At the HISS level, a two-dimensional crystal of orthorhombic WSSe (Pnma) (3 layers thick) shows an ionization potential of 5.5 eV.
At the DFT-LDA level, hexagonal ordered Ta0.5Nb0.5Pd3 (P-6m2) shows an average volume per atom of 15 Å^3/atom.
At the HISS level, the (001) surface plane of cubic IrAsTe (P213) (15.4 Å thick film) shows a calculated lowest direct band-gap energy E_dir of 1.229 eV.
According to vdW-DF-cx, the (010) surface plane of orthorhombic TaWSi (Ima2) (12.0 Å thick film) (remark: doubtful: it includes the strain energy of another functional's geometry) has a surface energy σ of 3.5 J/m^2.
According to MACE-MPA-0 (machine-learned potential), the (110) surface of VCrMnGe (F-43m) (6.1 Å film) has a surface energy σ of 1.9 J/m^2.
According to PET-OMat-S (machine-learned potential), orthorhombic Sc7Rh2Se2 (Imm2) has a G_VRH of 35.17 GPa, a Hill-averaged Young's modulus of 92.17 GPa, a Voigt-Reuss-Hill Poisson ratio ν_VRH of 0.310, a longitudinal acoustic velocity (polycrystalline average) of 5.061 km/s, a vt (polycrystal) of 2.654 km/s and a ΘD (elastic) of 322.9 K.
According to DFT (PBEsol), the (010) surface plane of monoclinic HfVO4 (P2/c) (5.1 Å thick film) has a N(E) within ~0.2 eV of EF of 0.363 states/eV per atom, a degree of spin polarisation around EF of 99.96 % and a largest atomic spin magnetic moment of 0.751 μB.
At the hybrid DFT (HSE06) level, the (11-20) surface plane of rhombohedral KRhSe2 (R-3m) (7.7 Å thick film) shows an ionization potential of 4.1 eV.